Compound, Symmetry, Case, Theory, Remark, Result
Ba3SSe2, P-3m1, +1% biaxial strain in the (11-20) plane, MACE-MPA-0 (machine-learned potential), -, "energy relative to the unstrained cell 1.770 meV/atom; mean in-plane stress, positive in tension 0.777 GPa"
rhombohedral Pb3Cd2Se5, R-3m, +1% [11-20] uniaxial strain, SevenNet-0 (machine-learned potential), -, "energy relative to the unstrained cell 0.336 meV/atom; uniaxial stress, positive in tension 0.395 GPa"
rhombohedral Si5CSn4, R3m, -0.5% (11-20) biaxial strain, PET-OMAD-S (machine-learned potential), -, "energy relative to the unstrained cell 0.450 meV/atom; mean in-plane stress, positive in tension -0.659 GPa"
Sb2Ga2SSe5, Cm, -1.5% uniaxial strain along [001], rev-vdW-DF2, -, "energy relative to the unstrained cell 0.997 meV/atom; uniaxial stress, positive in tension -0.762 GPa"
Sr2AlNbO6, Fm-3m, +0.75% biaxial strain in the (111) plane, PET-OMat-S (machine-learned potential), -, "energy relative to the unstrained cell 1.476 meV/atom; mean in-plane stress, positive in tension 2.551 GPa"
tetragonal FeCo8, I4/mmm, "[100] axis strained by +2%, remaining dimensions unchanged", EAM (force field), -, "energy relative to the unstrained cell 3.629 meV/atom; uniaxial stress, positive in tension 5.001 GPa"
C6H14AgN4O12, P-1, "+2% biaxial strain in the (001) plane, other dimensions held", rVV10, -, "energy relative to the unstrained cell 1.398 meV/atom; mean in-plane stress, positive in tension 1.125 GPa"
tetragonal AgCuIn2S4, I-42m, "+1.12% shear, axes [001] and [110]", PBEsol+D3(BJ), -, energy relative to the unstrained cell 0.207 meV/atom; shear stress 0.290 GPa
D019 MoCo3, P6_3/mmc, -0.5% (0001) biaxial strain, EAM (force field), -, "energy relative to the unstrained cell 0.639 meV/atom; mean in-plane stress, positive in tension -1.676 GPa"
In2Ge2O7, Fd-3m, "+1.5% biaxial strain in the (111) plane, other dimensions held", r2SCAN, -, "energy relative to the unstrained cell 6.261 meV/atom; mean in-plane stress, positive in tension 6.797 GPa"
Zr4InBi, Cmmm, +2% biaxial strain in the (100) plane, MACE-MPA-0 (machine-learned potential), -, "energy relative to the unstrained cell 9.870 meV/atom; mean in-plane stress, positive in tension 3.295 GPa"
rhombohedral AgIn2F7, R-3m, -1.5% [0001] uniaxial strain, r2SCAN, -, "energy relative to the unstrained cell 1.270 meV/atom; uniaxial stress, positive in tension -1.678 GPa"
tetragonal Cu2NiSn, P4/mmm, -3% [110] uniaxial strain, HSE06, doubtful, energy relative to the unstrained cell 8.059 meV/atom
Al2NP, R3m, +1.6% biaxial strain in the (10-10) plane, r2SCAN+D3(BJ), -, "energy relative to the unstrained cell 6.246 meV/atom; mean in-plane stress, positive in tension 4.199 GPa"
cubic MgBe3Se4, P-43m, -3% (001) biaxial strain, GFN1-xTB (tight binding), -, "energy relative to the unstrained cell 14.32 meV/atom; mean in-plane stress, positive in tension -4.242 GPa"
monoclinic CuGaTe2, Pm, +0.8% (001) biaxial strain, r2SCAN+D3(BJ), -, "energy relative to the unstrained cell 0.735 meV/atom; mean in-plane stress, positive in tension 0.561 GPa"
orthorhombic BaCu3O4, Cmmm, +1.5% [001] uniaxial strain, MACE-MPA-0 (machine-learned potential), -, "energy relative to the unstrained cell 0.695 meV/atom; uniaxial stress, positive in tension 0.942 GPa"
Ge2Si3, Imma, +1% biaxial strain in the (010) plane, PBEsol, -, "energy relative to the unstrained cell 2.354 meV/atom; mean in-plane stress, positive in tension 1.845 GPa"
trigonal PbCdSnTe3, P3m1, +3.6% (0001) biaxial strain, PET-OMat-S (machine-learned potential), -, "energy relative to the unstrained cell 12.76 meV/atom; mean in-plane stress, positive in tension 1.739 GPa"
orthorhombic Hf3TiN2, Amm2, +0.5% (001) biaxial strain, PET-OMAD-S (machine-learned potential), -, "energy relative to the unstrained cell 0.692 meV/atom; mean in-plane stress, positive in tension 1.679 GPa"
tetragonal CaRuO4, I4_1/amd, -3% (001) biaxial strain, r2SCAN, doubtful, energy relative to the unstrained cell 14.06 meV/atom
rhombohedral GeAs2Te4, R-3m, -1% (0001) biaxial strain, rev-vdW-DF2, -, "energy relative to the unstrained cell 1.517 meV/atom; mean in-plane stress, positive in tension -0.877 GPa"
monoclinic Zn3CdHgSeTe4, Pm, +1.5% [010] uniaxial strain, SevenNet-l3i5 (machine-learned potential), -, "energy relative to the unstrained cell 0.874 meV/atom; uniaxial stress, positive in tension 0.602 GPa"
monoclinic LaIn2BiSe4, P2/m, +2.4% (010) biaxial strain, SOGGA, -, "energy relative to the unstrained cell 6.172 meV/atom; mean in-plane stress, positive in tension 1.518 GPa"